Co (cobalt metal) (Fm-3m), atomic oxygen adsorbed on the (111) surface, unreconstructed, with the B step (close-packed, with a triangular microfacet), on the vicinal (332) surface with terraces 11.3 Å wide, one O per 7.3 Å of step, with O in the terrace's middle, in an fcc hollow, bonded to 3 Co of the terrace; r²SCAN+rVV10 on rescaled PBEsol geometries; O site moment, m(O): 0.2 μB